- Sr3CaCl8 [I4/mmm]: DFT (PBEsol) formation energy -2.54 eV atom⁻¹
- Mg₂BeBN₃ [P6₃/mmc]: r2SCAN meta-GGA formation energy -0.98 eV atom⁻¹